rhombohedral Cd₇S₂Se₂Te₃ in R3m was studied in PET-OMat-S (machine-learned potential), where its cell volume per atom equals 31.4 Å3/atom.